We ran CCSD(T)//ωB97X-D3(BJ) on dissociative electron capture by gaseous IrBr2 to give IrBr⁻ and atomic bromine (remark: not checked against measurements; a ground state's spin is unsure) and found that its thermochemical threshold at 0 K is 1.36 eV.
We ran CCSD(T)//ωB97X-D3(BJ) on the gas-phase ion-pair formation e⁻ + BMe2(SMe) → BMe(SMe)⁺ + CH3⁻ + e⁻ (remark: not checked against measurements) and found that its thermochemical threshold at 0 K is 10.64 eV.
We ran CCSD(T)//ωB97X-D3(BJ) on the electron-induced loss of a singly charged chlorine cation from gas-phase ZrCl2(OH) leaving neutral ZrCl(OH) and 2 free electrons (remark: not checked against measurements; a ground state's spin is unsure) and found that its thermochemical threshold at 0 K is 18.28 eV.
We ran r²SCAN-D4//ωB97X-D3(BJ) on the gas-phase dissociative ionization e⁻ + Ru(allyl)(CO) → Ru(CO)⁺ + allyl + 2 e⁻ (remark: not checked against measurements) and found that its thermochemical threshold at 0 K is 10.58 eV.